DFT results

Task: estimate the r2SCAN+U result for LiNi$_{12}$IrO$_{14}$ (lithium nickel iridium oxide) (No. 148).
Answer: bulk elastic modulus 204 GPa

Q: What does DFT (r2SCAN) give for CuTiRuO$_{6}$ (copper titanium ruthenium oxide) (No. 33)?
A: The magnetic moment per atom is 0.11 μB per atom.

Q: What does DFT (r2SCAN) give for ScInAl$_{2}$O$_{6}$ (scandium indium aluminum oxide) (No. 11)?
A: The cell volume per atom is 9.5 Å3/atom.

Task: estimate the DFT (r2SCAN) result for the Li-Ru-Al compound LiRuAl$_{2}$ (No. 225).
Answer: modulus of rigidity (G) 66 GPa and elastic modulus (E) 169 GPa

Q: What does DFT (r2SCAN) give for the Ta-Ag-Al compound TaAg$_{2}$Al$_{5}$ (No. 51)?
A: The cell volume per atom is 16.1 Å3/atom.

Task: estimate the DFT (r2SCAN) result for B$_{13}$Be$_{3}$N$_{15}$ (No. 160).
Answer: magnetic moment per atom 0.00 μB per atom

Q: What does DFT (r2SCAN) give for Zr$_{2}$Ga$_{6}$H (zirconium gallium hydride) (No. 225) (no spin)?
A: The computed energy gap is 0.00 eV.

Q: What does DFT (r2SCAN) give for AsGa$_{2}$HgP$_{3}$Sn (No. 8)?
A: The ε$_{elec}$ from r2SCAN is 12.25.

Q: What does r2SCAN's bands fitted to HSE06's (with spin-orbit coupling) give for Heusler Ru2TaAl (Fm-3m) (temperature: 300, bands: hse06, doping: 20)?
A: The band gap E$_{g}$ used in the calculation (HSE06 including spin–orbit interaction, overlap counted as negative) is 0.40 eV.

Task: estimate the hybrid DFT (HSE06) result for La$_{12}$UIr$_{5}$O$_{36}$ (lanthanum uranium iridium oxide) (No. 2).
Answer: computed energy gap 1.94 eV

Task: estimate the DFT (r2SCAN) result for the Fe-Co-Ni-Zn compound FeCo$_{2}$Ni$_{2}$Zn (No. 123).
Answer: modulus of rigidity (G) 87 GPa and elastic modulus (E) 225 GPa

Task: estimate the DFT (r2SCAN) result for Mn$_{2}$PtB$_{2}$ (manganese platinum boride) (No. 65) (no spin).
Answer: formation enthalpy -0.13 eV per atom

Task: estimate the hybrid DFT (HSE06) result for BeGaN$_{3}$Si (No. 4).
Answer: computed energy gap 5.77 eV

Task: estimate the the study of a defect in HSE06 (with r2SCAN's lattice and size correction) result for the point defect H$_{\mathrm{i}}$ in wurtzite gallium arsenide.
Answer: donor ionisation energy E$_{C}$ − E$_{D}$ calculated with HSE06 0.57 eV, acceptor transition level of the defect above the valence band maximum (HSE06) 0.79 eV, distance of the deepest charge transition level from the closer band edge, calculated with HSE06 0.57 eV and H⁺ interstitial formation energy at the valence band edge with respect to gas-phase H$_{2}$ (HSE06 hybrid functional) 1.52 eV

Task: estimate the DFT (r2SCAN) result for Ba$_{4}$CoTa$_{3}$O$_{12}$ (barium cobalt tantalum oxide) (No. 229).
Answer: magnetic moment per atom 0.00 μB per atom

Task: estimate the r2SCAN+U result for Mn$_{3}$V$_{2}$O$_{8}$ (manganese orthovanadate) (No. 64).
Answer: density 4.24 g/cm3 and energy above the convex hull of competing phases -18 meV per atom